Ba4SiGeTe4Se4 (space group Pm) by MACE-MPA-0 (machine-learned potential) => average volume per atom 35.6 Å3/atom
MgScCu2 (space group Immm) by PET-OMat-S (machine-learned potential) => average volume per atom 16.3 Å3/atom
Li2ScTlS2Se2 (space group P1) by PBEsol => average volume per atom 24.4 Å3/atom
Hf₂Ti₃VN₆ (space group P3̄m1) by r²SCAN => average volume per atom 10.1 Å3/atom
AlSe (aluminium monoselenide) (space group Fm3̄m) by PET-MAD-S 1.6 (machine-learned potential) => average volume per atom 19.7 Å3/atom
AuPd₃ (space group I4/mmm) by EAM (force field) => average volume per atom 15.3 Å3/atom
PbSi₄O₉ (space group C2) by HSE06 => average volume per atom 11.1 Å3/atom
ordered RbCl₀.₅Br₀.₅ (space group P4/mmm) by SCAN+rVV10 => average volume per atom 37.7 Å3/atom